{"formula": "gas-phase reaction GeCl2(NCMe) → GeCl2 + MeCN", "case": "NCMe: acetonitrile", "xc": "a collision-limit estimate on ωB97M-V//PBE0-D3(BJ)", "remark": "not checked against measurements", "log10(k∞,max/s⁻¹) at 200 °C": 11.5, "log10(k∞,max/s⁻¹) at 300 °C": 12.4, "log10(k∞,max/s⁻¹) at 400 °C": 13.0}
{"formula": "gas-phase reaction Cr(CO)5(py) → Cr(CO)5 + pyridine", "case": "py: pyridine", "xc": "a collision-limit estimate on ωB97M(2)//PBE0-D3(BJ)", "remark": "not checked against measurements", "log10(k∞,max/s⁻¹) at 200 °C": 1.7, "log10(k∞,max/s⁻¹) at 300 °C": 4.8, "log10(k∞,max/s⁻¹) at 400 °C": 6.9}
{"formula": "the gas-phase reaction GeH3(NH2) → GeH3 + NH2", "xc": "a collision-limit estimate on ωB97M-V//PBE0-D3(BJ)", "remark": "not checked against measurements", "log10(k∞,max/s⁻¹) at 200 °C": -20.5, "log10(k∞,max/s⁻¹) at 300 °C": -13.8, "log10(k∞,max/s⁻¹) at 400 °C": -9.2}
{"formula": "gas-phase reaction Pd(PMe3)2 → Pd(PMe3) + PMe3", "xc": "a collision-limit estimate on PBE0-D3(BJ)", "remark": "not checked against measurements", "log10(k∞,max/s⁻¹) at 200 °C": 0.2, "log10(k∞,max/s⁻¹) at 300 °C": 3.3, "log10(k∞,max/s⁻¹) at 400 °C": 5.5}
{"formula": "gas-phase reaction AlBr3(CO) → AlBr3 + CO", "xc": "a collision-limit estimate on ωB97M(2)//PBE0-D3(BJ)", "remark": "not checked against measurements", "log10(k∞,max/s⁻¹) at 200 °C": 12.3}
{"formula": "gas-phase reaction TeCl(OiPr) → TeCl + OiPr", "xc": "a collision-limit estimate on ωB97M(2)//PBE0-D3(BJ)", "remark": "not checked against measurements; spin-orbit coupling is treated only roughly", "log10(k∞,max/s⁻¹) at 200 °C": -7.7, "log10(k∞,max/s⁻¹) at 300 °C": -3.2, "log10(k∞,max/s⁻¹) at 400 °C": 0.0}
{"formula": "the gas-phase reaction HfCl3(OH) → HfCl3 + OH", "xc": "a collision-limit estimate on PBE0-D3(BJ)", "remark": "not checked against measurements", "log10(k∞,max/s⁻¹) at 200 °C": -42.2, "log10(k∞,max/s⁻¹) at 300 °C": -31.9, "log10(k∞,max/s⁻¹) at 400 °C": -24.7}
{"formula": "gas-phase reaction Hf(NMe2)4(NH3) → Hf(NMe2)4 + NH3", "xc": "a collision-limit estimate on ωB97M-V//PBE0-D3(BJ)", "remark": "not checked against measurements", "log10(k∞,max/s⁻¹) at 200 °C": 12.8}
{"formula": "gas-phase reaction Lu(OEt)3 → Lu(OEt)2 + OEt", "xc": "a collision-limit estimate on ωB97M(2)//PBE0-D3(BJ)", "remark": "not checked against measurements", "log10(k∞,max/s⁻¹) at 200 °C": -29.7, "log10(k∞,max/s⁻¹) at 300 °C": -21.3, "log10(k∞,max/s⁻¹) at 400 °C": -15.4}
{"formula": "gas-phase reaction Ti(OH) → Ti + OH", "xc": "a collision-limit estimate on ωB97M(2)//PBE0-D3(BJ)", "remark": "not checked against measurements; a ground state's spin is unsure", "log10(k∞,max/s⁻¹) at 200 °C": -31.6, "log10(k∞,max/s⁻¹) at 300 °C": -23.3, "log10(k∞,max/s⁻¹) at 400 °C": -17.5}
{"formula": "gas-phase reaction BH2(NH2) → BH2 + NH2", "xc": "a collision-limit estimate on r2SCAN-D4//PBE0-D3(BJ)", "remark": "not checked against measurements", "log10(k∞,max/s⁻¹) at 200 °C": -44.2, "log10(k∞,max/s⁻¹) at 300 °C": -33.2, "log10(k∞,max/s⁻¹) at 400 °C": -25.5}
{"formula": "gas-phase reaction MoCl6 → MoCl5 + Cl", "xc": "a collision-limit estimate on ωB97M-V//PBE0-D3(BJ)", "remark": "not checked against measurements", "log10(k∞,max/s⁻¹) at 200 °C": 7.9, "log10(k∞,max/s⁻¹) at 300 °C": 9.7, "log10(k∞,max/s⁻¹) at 400 °C": 10.9}
{"formula": "gas-phase reaction ZnMe(OSiH3) → Zn(OSiH3) + Me", "xc": "a collision-limit estimate on ωB97M-V//PBE0-D3(BJ)", "remark": "not checked against measurements", "log10(k∞,max/s⁻¹) at 200 °C": -18.2, "log10(k∞,max/s⁻¹) at 300 °C": -11.9, "log10(k∞,max/s⁻¹) at 400 °C": -7.5}
{"formula": "gas-phase reaction GeCl3(NC4H8) → GeCl3 + NC4H8", "case": "NC4H8: pyrrolidino", "xc": "a collision-limit estimate on ωB97M-V//PBE0-D3(BJ)", "remark": "not checked against measurements", "log10(k∞,max/s⁻¹) at 200 °C": -12.5, "log10(k∞,max/s⁻¹) at 300 °C": -6.8, "log10(k∞,max/s⁻¹) at 400 °C": -2.8}
{"formula": "gas-phase reaction ZnH(NMe2) → Zn(NMe2) + H", "xc": "a collision-limit estimate on r2SCAN-D4//PBE0-D3(BJ)", "remark": "not checked against measurements", "log10(k∞,max/s⁻¹) at 200 °C": -19.6, "log10(k∞,max/s⁻¹) at 300 °C": -13.3, "log10(k∞,max/s⁻¹) at 400 °C": -8.8}
{"formula": "gas-phase reaction Ti(OMe)3(OSiMe3) → Ti(OMe)3 + OSiMe3", "xc": "a collision-limit estimate on r2SCAN-D4//PBE0-D3(BJ)", "remark": "not checked against measurements", "log10(k∞,max/s⁻¹) at 200 °C": -31.1, "log10(k∞,max/s⁻¹) at 300 °C": -22.0, "log10(k∞,max/s⁻¹) at 400 °C": -15.5}
{"formula": "gas-phase reaction InCl3(OH2) → InCl3 + H2O", "xc": "a collision-limit estimate on r2SCAN-D4//PBE0-D3(BJ)", "remark": "not checked against measurements", "log10(k∞,max/s⁻¹) at 200 °C": 7.4, "log10(k∞,max/s⁻¹) at 300 °C": 9.0, "log10(k∞,max/s⁻¹) at 400 °C": 10.0}
{"formula": "the gas-phase reaction Ba(allyl)2 → Ba(allyl) + allyl", "xc": "a collision-limit estimate on ωB97M(2)//PBE0-D3(BJ)", "remark": "not checked against measurements", "log10(k∞,max/s⁻¹) at 200 °C": -7.2, "log10(k∞,max/s⁻¹) at 300 °C": -2.6, "log10(k∞,max/s⁻¹) at 400 °C": 0.5}
{"formula": "gas-phase reaction HfCl3(NC4H8) → HfCl3 + NC4H8", "case": "NC4H8: pyrrolidino", "xc": "a collision-limit estimate on CCSD(T)//PBE0-D3(BJ)", "remark": "not checked against measurements", "log10(k∞,max/s⁻¹) at 200 °C": -26.0, "log10(k∞,max/s⁻¹) at 300 °C": -18.2, "log10(k∞,max/s⁻¹) at 400 °C": -12.6}
{"formula": "gas-phase reaction In(triaz) → In + triaz", "case": "triaz: 1,3-diisopropyltriazenido", "xc": "a collision-limit estimate on ωB97M-V//PBE0-D3(BJ)", "remark": "not checked against measurements; unsure, as CCSD(T) disagrees; spin-orbit coupling is treated only roughly", "log10(k∞,max/s⁻¹) at 200 °C": -16.6, "log10(k∞,max/s⁻¹) at 300 °C": -10.8, "log10(k∞,max/s⁻¹) at 400 °C": -6.7}
{"formula": "the gas-phase reaction BMe2F → BMeF + Me", "xc": "a collision-limit estimate on PBE0-D3(BJ)", "remark": "not checked against measurements", "log10(k∞,max/s⁻¹) at 200 °C": -29.0, "log10(k∞,max/s⁻¹) at 300 °C": -20.6, "log10(k∞,max/s⁻¹) at 400 °C": -14.8}
{"formula": "gas-phase reaction TeMe(SH) → TeMe + SH", "xc": "a collision-limit estimate on ωB97M-V//PBE0-D3(BJ)", "remark": "not checked against measurements; spin-orbit coupling is treated only roughly", "log10(k∞,max/s⁻¹) at 200 °C": -7.1, "log10(k∞,max/s⁻¹) at 300 °C": -2.9, "log10(k∞,max/s⁻¹) at 400 °C": 0.0}
{"formula": "gas-phase reaction Rh(thd)(C2H4)2 → Rh(thd)(C2H4) + C2H4", "case": "thd: 2,2,6,6-tetramethyl-3,5-heptanedionato", "xc": "a collision-limit estimate on r2SCAN-D4//PBE0-D3(BJ)", "remark": "not checked against measurements", "log10(k∞,max/s⁻¹) at 200 °C": -1.7, "log10(k∞,max/s⁻¹) at 300 °C": 2.0, "log10(k∞,max/s⁻¹) at 400 °C": 4.5}
{"formula": "the gas-phase reaction SiMe3(nBu) → SiMe3 + nBu", "xc": "a collision-limit estimate on CCSD(T)//PBE0-D3(BJ)", "remark": "not checked against measurements", "log10(k∞,max/s⁻¹) at 200 °C": -20.9, "log10(k∞,max/s⁻¹) at 300 °C": -13.7, "log10(k∞,max/s⁻¹) at 400 °C": -8.7}